monoclinic GaAu₆Sb₂ [No. 12] was studied in r2SCAN, where its quadrupole coupling size (Sb) equals 145 MHz and its highest NQR line (Sb) equals 43.5 MHz.
tetragonal In₂Ba₄Te₂Se₅ [No. 127] was studied in r2SCAN+rVV10, where its band centre from the valence band top (filled shells, Te 5s) equals -10.36 eV, its electrons per atom (filled shells, Te 5p) equals 4.6, its band centre from the valence band top (filled shells, Te 5p) equals -1.74 eV, its electrons per atom (filled shells, Se 4p) equals 5.2 and its band centre from the valence band top (filled shells, Se 4p) equals -1.53 eV.